{"formula": "the first intermediate in the aqueous cleavage of the Si-N bond of SiF3-NHSiH3 (a cluster model of silicon nitride) by H3PO4", "case": "1 further explicit water, etchant at 1 mol/L, associative path; at this point: adduct", "xc": "ωB97M-V/SMD//B3LYP-D4", "Si-N Wiberg bond order (bond to the leaving group)": 0.81, "intrinsic atomic orbital charge on the central Si [e]": 1.98, "intrinsic atomic orbital charge on the leaving N [e]": -1.20, "Si-O Wiberg bond order (new bond)": 0.42}
{"formula": "first transition state in the aqueous cleavage of the Si-N bond of Si(CH3)(NH2)2-NHSiH3 (a cluster model of SiCN) by two HF", "case": "3 further explicit waters, etchant at 1 mol/L, its parts already together, associative path; at this point: Si-F forms", "xc": "ωB97M-V/SMD//B3LYP-D4", "Si-N Wiberg bond order (bond to the leaving group)": 0.82, "intrinsic atomic orbital charge on the central Si [e]": 1.68, "intrinsic atomic orbital charge on the leaving N [e]": -1.18, "Si-F Wiberg bond order (forming bond)": 0.14}
{"formula": "intermediate in the aqueous cleavage of the Si-N bond of SiCl(OH)2-NHSiH3 (a cluster model of nitride with leftover Cl) by H3PO4 with H3O⁺", "case": "3 further explicit waters, etchant at 1 mol/L, its parts already together, associative path; at this point: adduct", "xc": "ωB97M-V/SMD//B3LYP-D4", "Si-N Wiberg bond order (bond to the leaving group)": 0.47, "intrinsic atomic orbital charge on the central Si [e]": 1.77, "intrinsic atomic orbital charge on the leaving N [e]": -0.94}